DFT results

| compound | system | functional | remark | result |
|---|---|---|---|---|
| (100)-oriented silicon (2x1 reconstruction, each dimer atom passivated by one hydrogen atom) | ordered monolayer of the alkene C8H7F9 (Si-H* + R-CH=CH2 → Si-CH2CH2R*, R = 1H,1H,2H,2H-perfluorohexyl), 3.38 molecules per nm², 2 per cell | optB88-vdW on rev-vdW-DF2 geometries | this kind of calculation missed its lab check; such changes were mostly too negative | ΔWF upon coating (vacuum-level offset, band bending not included) 0.59 eV |
| bare α-Al$_2$O$_3$(0001) slab | ordered monolayer of the thiol C10H5F17S (R-SH → RS* + H*, R = 1H,1H,2H,2H-perfluorodecyl, H* on a surface anion), 2.04 molecules per nm², 2 per cell | r2SCAN+rVV10 on rev-vdW-DF2 geometries | this kind of calculation missed its lab check; such changes were mostly too negative; a surface atom has sunk, which raises the work function, and another form may be as low | ΔWF upon coating (vacuum-level offset, band bending not included) 0.65 eV |
| HfO$_2$(-111) (monoclinic, clean surface) | ordered monolayer of the sulfonic acid C12H26O3S (R-SO3H → RSO3* + H*, R = dodecyl, H* on a surface anion), 4.58 molecules per nm², 2 per cell | r2SCAN+rVV10 on rev-vdW-DF2 geometries | this kind of calculation missed its lab check; such changes were mostly too negative | ΔWF upon coating (vacuum-level offset, band bending not included) -0.64 eV |
| TiO$_2$(101) (anatase, clean surface) | ordered monolayer of the carboxylic acid C11H5F17O2 (R-COOH → RCOO* + H*, R = 1H,1H,2H,2H-perfluorodecyl, H* on a surface anion), 2.07 molecules per nm², 2 per cell | optB88-vdW on rev-vdW-DF2 geometries | this kind of calculation missed its lab check; such changes were mostly too negative | ΔWF upon coating (vacuum-level offset, band bending not included) -0.46 eV |
| bare W(110) | ordered monolayer of the phosphonic acid C2H7O3P (R-PO(OH)2 → RPO3H* + ½ H2, R = ethyl), 4.72 molecules per nm², 1 per cell | optB88-vdW on rev-vdW-DF2 geometries | this kind of calculation missed its lab check; such changes were mostly too negative; noisy by about 0.05 eV | work function shift relative to the uncoated surface -3.09 eV |
| pristine (0001) facet of Co | ordered monolayer of the sulfonic acid C18H38O3S (R-SO3H → RSO3* + ½ H2, R = octadecyl), 4.76 molecules per nm², 1 per cell | BEEF-vdW on rev-vdW-DF2 geometries | this kind of calculation missed its lab check; such changes were mostly too negative | work function shift relative to the uncoated surface -1.82 eV |
| pristine (111) facet of Au | ordered monolayer of the thiol C4H10S (R-SH → RS* + ½ H2, R = butyl), 4.58 molecules per nm², 1 per cell | r2SCAN+rVV10 on rev-vdW-DF2 geometries | this kind of calculation missed its lab check; without the metal adatoms that real thiolates bind; such changes were mostly too negative; without the herringbone reconstruction | work function shift relative to the uncoated surface -1.40 eV |
| unmodified Cu$_2$O (111) surface | ordered monolayer of the carboxylic acid C3H6O2 (R-COOH → RCOO* + H*, R = ethyl, H* on a surface anion), 3.23 molecules per nm², 1 per cell | optB88-vdW on rev-vdW-DF2 geometries | this kind of calculation missed its lab check; such changes were mostly too negative; a non-stoichiometric surface may be more stable; protons moved, so the layer isn't quite the equation's product; includes a rearrangement of the surface | ΔWF upon coating (vacuum-level offset, band bending not included) -1.49 eV |
| bare Mo(110) | ordered monolayer of the thiol C8H18S (R-SH → RS* + ½ H2, R = octyl), 4.09 molecules per nm², 2 per cell | optB88-vdW on rev-vdW-DF2 geometries | this kind of calculation missed its lab check; such changes were mostly too negative; noisy by about 0.05 eV | work function shift relative to the uncoated surface -1.92 eV |
| pristine (0001) facet of Ru | ordered monolayer of the alkyne C6H10 (R-C≡CH → RCC* + ½ H2, R = butyl), 3.97 molecules per nm², 1 per cell | rev-vdW-DF2 | this kind of calculation missed its lab check; such changes were mostly too negative | work function shift relative to the uncoated surface -1.29 eV |
| bare Ag(111) | ordered monolayer of the thiol C8H18S (R-SH → RS* + ½ H2, R = octyl), 4.63 molecules per nm², 1 per cell | optB88-vdW on rev-vdW-DF2 geometries | this kind of calculation missed its lab check; without the metal adatoms that real thiolates bind; such changes were mostly too negative; noisy by about 0.05 eV | work function shift relative to the uncoated surface -0.54 eV |
| pristine (111) facet of Cu | ordered monolayer of the phosphonic acid C4H11O3P (R-PO(OH)2 → RPO3H* + ½ H2, R = butyl), 4.55 molecules per nm², 1 per cell | BEEF-vdW on rev-vdW-DF2 geometries | this kind of calculation missed its lab check; such changes were mostly too negative | work function shift relative to the uncoated surface -0.99 eV |
| pristine (110) facet of Ta | ordered monolayer of the thiol C8H18S (R-SH → RS* + ½ H2, R = octyl), 3.72 molecules per nm², 2 per cell | optB88-vdW on rev-vdW-DF2 geometries | this kind of calculation missed its lab check; such changes were mostly too negative; noisy by about 0.05 eV | work function shift relative to the uncoated surface -2.10 eV |
| unmodified TiN (100) surface | ordered monolayer of the thiol C11H24OS (R-SH → RS* + ½ H2, R = 11-hydroxyundecyl), 4.48 molecules per nm², 2 per cell | rev-vdW-DF2 | this kind of calculation missed its lab check; such changes were mostly too negative | work function shift relative to the uncoated surface 0.87 eV |
| ZrO$_2$(-111) (monoclinic, clean surface) | ordered monolayer of the sulfonic acid C8H18O3S (R-SO3H → RSO3* + H*, R = octyl, H* on a surface anion), 2.25 molecules per nm², 1 per cell | optB88-vdW on rev-vdW-DF2 geometries | this kind of calculation missed its lab check; such changes were mostly too negative | ΔWF upon coating (vacuum-level offset, band bending not included) -1.12 eV |
| WO$_3$(001) (monoclinic, clean surface) | ordered monolayer of the phosphonic acid C18H39O3P (R-PO(OH)2 → RPO3H* + H*, R = octadecyl, H* on a surface anion), 3.69 molecules per nm², 2 per cell | r2SCAN+rVV10 on rev-vdW-DF2 geometries | this kind of calculation missed its lab check; such changes were mostly too negative; protons moved, so the layer isn't quite the equation's product | ΔWF upon coating (vacuum-level offset, band bending not included) -2.02 eV |